Computed values

formula, system, method, remark, result
α-cristobalite SiO2(101) with 4.9 single silanols per nm², "reaction In-O-H* + HfCl4 → In-O-HfCl3* + HCl (next cycle's ligand exchange; following O-H* + InMe3 → O-InMe2* + CH4 and then O-InMe2* + H2O → O-InMe(OH)* + CH4 and then O-InMe(OH)* + H2O → O-In(OH)2* + CH4; the grafted In is bonded to one O and one OH of the surface), 1.63 nm² cell", transition-state theory on RPBE//r2SCAN+rVV10, r2SCAN+rVV10 missed its lab check on barriers; the products lie above the transition state, "log10 of the rate constant of crossing the barrier in s⁻¹ (from the adsorbed state, 100 °C) -0.7; log10 of the rate constant of crossing the barrier in s⁻¹ (from the adsorbed state, 200 °C) 2.3; log10 of the rate constant of crossing the barrier in s⁻¹ (from the adsorbed state, 300 °C) 4.3; log10 of the rate constant of crossing the barrier in s⁻¹ (from the adsorbed state, 400 °C) 5.7"
clean Si(001)-2×1, "reaction SiCl4(g) → SiCl3* + Cl* (dissociative adsorption; the two halves go to the two atoms of one dimer) at whichever two nearby dimer atoms give the lowest path (bare Si and bare Si), 2.36 nm² cell", transition-state theory on HSE06-D3(BJ)//r2SCAN+rVV10, r2SCAN+rVV10 missed its lab check on barriers, "log10 of the rate constant of crossing the barrier in s⁻¹ (from the adsorbed state, 800 °C) 10.6; log10 of the rate constant of crossing the barrier in s⁻¹ (from the adsorbed state, 1000 °C) 10.8"
otherwise H-terminated Si(110), "reaction SiH2Cl* → SiH* + HCl(g) (elimination from an adsorbed fragment; the group's Cl leaves with one of its own H atoms) at two bonded surface atoms (Ge-SiH2Cl and Ge-H), in-plane supercell area 1.25 nm²", transition-state theory on ωB97M-V//r2SCAN+rVV10, not checked against measurements; the products lie above the transition state, log10 of the rate constant of crossing the barrier in s⁻¹ (400 °C) -9.0; log10 of the rate constant of crossing the barrier in s⁻¹ (600 °C) -3.9; log10 of the rate constant of crossing the barrier in s⁻¹ (800 °C) -0.6; log10 of the rate constant of crossing the barrier in s⁻¹ (1000 °C) 1.7
otherwise H-covered Ge(001)-2×1, "reaction Cl* + H* → HCl(g) (recombinative desorption; both atoms leave one Ge atom) with both atoms from the first of two neighbouring top atoms that aren't dimerised (GeH-Cl and SnH-H), 2.56 nm² cell", transition-state theory on HSE06-D3(BJ)//r2SCAN+rVV10, r2SCAN+rVV10 missed its lab check on barriers, log10 of the rate constant of crossing the barrier in s⁻¹ (300 °C) -3.2; log10 of the rate constant of crossing the barrier in s⁻¹ (400 °C) -0.7; log10 of the rate constant of crossing the barrier in s⁻¹ (500 °C) 1.2